Computed values

Formula	Case	Theory	Remark	Zero-point energy correction to the activation barrier from the adsorbed state [eV]	ΔZPE (separated reactants → transition state) [eV]	Zero-point vibrational energy (ZPVE) correction to the energy of reaction, from separated reactants to separated products [eV]
SiO2(101) (α-cristobalite, 4.9 single silanols/nm²)	reaction Sn-O-H* + Ti(OMe)4 → Sn-O-Ti(OMe)3* + MeOH (next cycle's ligand exchange; following O-H* + SnCl4 → O-SnCl3* + HCl and then O-SnCl3* + H2O → O-SnCl2(OH)* + HCl and then O-SnCl2(OH)* + H2O → O-SnCl(OH)2* + HCl and then O-SnCl(OH)2* + H2O → O-Sn(OH)3* + HCl; the grafted Sn is bonded to one O and one OH of the surface), slab area 1.63 nm² per cell	r2SCAN+rVV10	other bonds change too; the starting surface has a lower form	-0.09	-0.05	-0.01